Simulation summary

In2GeSiO7 [Cm], +1.5% uniaxial strain along [100]
functional: r²SCAN
electron band mass: 0.32 m_e

TiTaCo6 [P4/mmm], +1.5% uniaxial strain along [100]
functional: EAM (force field)
strain energy: 0.913 meV atom⁻¹
uniaxial stress (tension positive): 1.579 GPa

LaNi2SnGe [I4mm]
functional: PET-OMat-S (machine-learned potential)
volume: 19.3 Å³/atom

PdPt2Co3O6 [C2/m], at 8 GPa
functional: r²SCAN
longest Co–neighbour distance in the first coordination sphere: 1.882 Å
volume change: -2.995 %